| Compound | Symmetry | Case | Functional | Hole mass (harmonic mean over directions) [m_e] |
|---|---|---|---|---|
| C8H6N2S6 | P21/c | at 0.5 GPa | LDA | 1.029 |